Calculated properties

PBEsol on HSE06 geometries predicts that the point defect Ru_Al in alpha-Al2O3 (charge +1, spin 1, about C1 symmetry, nucleus: O with 3 Al at 1.89 to 2.06 Å and 1 Ru at 1.98 Å, 1.98 Å from the atom with the most spin) has an isotropic ¹⁷O hyperfine coupling a of -1.95 MHz, an axial ¹⁷O hyperfine coupling b (A∥ = a + 2b) of -4.06 MHz, a quadrupole coupling eQVzz/h of ¹⁷O of -2.88 MHz and a net spin on the atom (in its Voronoi cell) of 0.068 electrons.